DFT results

When the reaction O-H* + O-InEt2* → (O)2InEt* + C2H6 (later ligand exchange; following O-H* + InEt3 → O-InEt2* + C2H6; the grafted In is bonded to one O and one OH of the surface) on OH-covered a-SiO2 with 4.1 OH sites per nm² (1.45 nm² cell) is calculated with r2SCAN+rVV10 (remark: this method missed its lab check on barriers; one patch of a glass that a learned potential made), the activation barrier is 1.27 eV and the reverse barrier (from the adsorbed products) is 1.50 eV.
We ran DD-PBE0 on HSE06 geometries on a complex of a Nb-for-Hf substitution and an Al-for-Hf substitution (NbHf–AlHf) in monoclinic HfO2 (charge +1, spin 1/2, about C1 symmetry, nucleus: O with 3 Hf at 2.03 to 2.16 Å, 2.94 Å from the atom with the most spin) (remark: a lower, rearranged state exists) and found that its isotropic ¹⁷O hyperfine coupling a is -3.25 MHz, its axial ¹⁷O hyperfine coupling b (A∥ = a + 2b) is -4.09 MHz, its quadrupole coupling eQVzz/h of ¹⁷O is -0.96 MHz and its net spin on the atom (in its Voronoi cell) is 0.022 electrons.
When Al on Si's site next to C on N's site in beta-Si3N4 [P63/m] (in its lowest form at each charge) is calculated with r2SCAN meta-GGA (remark: the pair may not be bound; the supercell may bias an open shell's anisotropy; not checked against measurements), the slope of the formation energy with tensile biaxial strain in the (001) plane (charge -1, Fermi level at the valence band top) is -166 meV/%, the slope of the formation energy with tensile strain under uniaxial stress along [100] (charge -1, Fermi level at the valence band top, minimum over orientations) is -58 meV/% and the slope of the formation energy with tensile strain under uniaxial stress along [100] (charge -1, Fermi level at the valence band top, maximum over orientations) is -35 meV/%.
When a complex of a Si-for-Zr substitution and a La-for-Zr substitution (SiZr–LaZr) in baddeleyite (O2Zr) (charge 0, spin 1/2, about C1 symmetry, nucleus: Zr with 7 O at 2.03 to 2.24 Å, 2.22 Å from the atom with the most spin) is calculated with HSE06 hybrid DFT (remark: a lower, rearranged state exists; the isotropic part lacks core polarization), the axial ⁹¹Zr hyperfine coupling b (A∥ = a + 2b) is 0.50 MHz.